{"compound": "Mg2 Zn6 Zr1", "space_group": "P6/mmm, No. 191", "method": "DFT-PBEsol", "mean density of states in a window of roughly ±0.2 eV centred on EF [states/eV per atom]": 0.437, "VRH shear modulus G [GPa]": 37.81, "polycrystalline Young's modulus (Hill) [GPa]": 98.07, "single-crystal elastic constant C11 [GPa]": 157.6, "single-crystal elastic constant C12 [GPa]": 57.65, "single-crystal elastic constant C13 [GPa]": 48.99}